Computed values

Calculations on a Si dopant on a Sn site (Si_Sn) in SnGe5 (space group P2_1/m) (1 of 8 replaced) with DFT (PBEsol) yield an energy of substitution of -0.07 eV.

Calculations on a Li dopant on a Ti site (Li_Ti) in A15 Ti3Ir (1 of 24 replaced) with HSE06 hybrid DFT (remark: doubtful: the cell isn't fully relaxed) yield an energy of substitution of 1.51 eV.

With r2SCAN+rVV10, we obtain for a Re dopant on an In site (Re_In) in zincblende InN (1 of 16 replaced) an energy of substitution of 2.22 eV.

With DFT (PBEsol), we obtain for Zn substituting for Au (site 1 of 3) in Mg4YAu5 (space group P4/mmm) (1 in 20) an energy of substitution of 0.92 eV.

With DFT-LDA, we obtain for Pb substituting for Bi in Pt5GaBi (space group P4/mmm) (1 in 4) (remark: doubtful: it includes the strain energy of another functional's geometry) an energy of substitution of -0.11 eV.

With DFT (PBEsol), we obtain for As substituting for Si in TiPdSi (space group Pnma) (1 in 16) an energy of substitution of 0.23 eV.

With r2SCAN+rVV10, we obtain for a Co dopant on a vanadium site (Co_V) in tetragonal spinel MnV2O4 (space group I4_1/amd) (1 of 8 replaced) (remark: not the ground state; doubtful: the reference from which the result counts may be unsound) an energy of substitution of 2.74 eV.

With vdW-DF-cx, we obtain for Pd substituting for Rh in TiRh3 (space group Pm-3m) (1 in 24) (remark: doubtful: it includes the strain energy of another functional's geometry) an energy of substitution of 0.04 eV.